Computed values

CoSi₂ in Fm3̄m, unsupported (111) film with a thickness of 0.61 nm, made, 6 atomic planes, both sides ending in Si 0.77 Å above the adjacent Co plane as cut, ordered F overlayer adsorbed on the upper side at 8.2 atoms nm⁻², current in the [101̄] direction at 300 K / r2SCAN meta-GGA (remark: not checked against measurements) / ballistic conductance per width (Fermi level shifted by +0.2 eV): 3.90 G₀/nm
WC in P6̄m2, unsupported (101̄0) film with a thickness of 3.03 nm, made, asymmetric slab of 24 atomic layers, C-terminated top surface, T = 300 K, transport along [12̄10] / r2SCAN meta-GGA (remark: not checked against measurements; magnetic here, unlike the bulk, perhaps spuriously; functionals differ widely on its moments; another spin state competes) / ballistic conductance per width: 16.0 G₀/nm / ballistic conductance per cross-sectional area: 0.410 ×10¹⁵ S/m² / ratio to the bulk's ballistic conductance per area: 1.55 / ratio to the bulk's conductivity (at the same constant relaxation time): 1.69 / share of the ballistic conductance in the majority spin channel: 49 %
ScAl in Pm3̄m, unsupported (111) film with a thickness of 0.49 nm, made, 5 atomic layers, Al-terminated on both sides, T = 300 K, transport along [12̄1] / PBEsol on rescaled r2SCAN geometries (remark: not checked against measurements; partly reconstructed from the ideal cut; functionals differ widely on its moments) / ballistic conductance per width (Fermi level shifted by -0.2 eV): 1.91 G₀/nm / ballistic conductance per width (Fermi level shifted by -0.1 eV): 3.30 G₀/nm / ballistic conductance per width (Fermi level shifted by +0.1 eV): 4.16 G₀/nm / ballistic conductance per width (Fermi level shifted by +0.2 eV): 2.43 G₀/nm
OsAl in Pm-3m, free-standing 1.12 nm thick (111) film, 13 atomic layers, both faces Al-terminated, 300 K, current along [10-1] / PBEsol on rescaled r2SCAN geometries (remark: not checked against measurements) / ballistic conductance per width: 11.5 G₀/nm / ballistic conductance per cross-sectional area: 0.793 ×10¹⁵ S/m² / ratio to the bulk's ballistic conductance per area: 0.579 / ratio to the bulk's conductivity (at the same constant relaxation time): 0.290